Computed values

NaAsN2(111) [No. 122] was studied in r²SCAN+rVV10 (remark: may be polar), where its surface energy equals 1.49 J/m².

TaCuAg2Te4 [No. 111] was studied in r²SCAN, where its density equals 6.52 g/cm³, its energy above competing phases equals -6 meV/atom and its cohesive energy equals 3.63 eV/atom.

Zn2Ge5N8(102) [No. 111] was studied in r²SCAN, where its ionization potential equals 5.77 eV.

Pd2Li [No. 166] was studied in rev-vdW-DF2, where its volume equals 14.2 Å³ per atom.